N12 run on As1 Ga2 Lu2 P2 Sb1 [P2] finished: computed E_gap = 0.00 eV
DSH run on gold rhodium sulfide AuRhS2 [R-3m] finished: computed E_gap = 1.72 eV
DFT-PBEsol run on Ta-Ni-Ga compound TaNi6Ga [P4/mmm] finished: computed E_gap = 0.00 eV
DFT (LDA) run on PtNi [R-3m], -0.5% biaxial strain in the (11-20) plane finished: computed E_gap = 0.00 eV [observed: unstrained Pt0.5Ni0.5 (alloy, disordered fcc, Fm-3m): band gap = 0 eV (a metal, no gap)]
HISS+SOC run on Ga2ZnGeO6 [R3] finished: computed E_gap = 5.75 eV
DFT-PBEsol run on Mn-Au compound MnAu2 [Immm] finished: computed E_gap = 0.00 eV
MN15-L run on BaYTe2 [P4/mmm] finished: computed E_gap = 0.00 eV
HSE12s+SOC run on barium cobalt silver carbide Ba2CoAgC [P4/mmm] finished: computed E_gap = 0.00 eV
hybrid DFT (HSE06) run on zirconium oxide ZrO2 [P42/nmc], +4.5% shear strain between [100] and [001] finished: computed E_gap = 5.73 eV [observed: unstrained ZrO2 (tetragonal, P42/nmc): band gap = 5.8 eV]
hybrid DFT (HSE06) run on Fr2ScInI6 [Fm-3m] finished: computed E_gap = 2.90 eV
hybrid DFT (HSE06) run on Ca1 Ge1 Pd1 Ru1 Si1 [C2221] finished: computed E_gap = 0.00 eV
B1WC run on Ca3 S5 Se1 Zn3 [P3m1] finished: computed E_gap = 2.63 eV